Computed values

Pt3Rh3IrFe2 in Cm, #8, +1.5% isotropic strain within the (010) plane by HSE06 (remark: not the ground state) => calculated band gap 0.00 eV
IrLiGe2O6 in R3, #146 by r²SCAN => calculated band gap 0.84 eV
C10Br8N2 in P21/c, #14, at 3 gigapascals by optPBE-vdW => calculated band gap 2.04 eV
AlTi2O in P63/mmc, #194 by HISS => calculated band gap 0.00 eV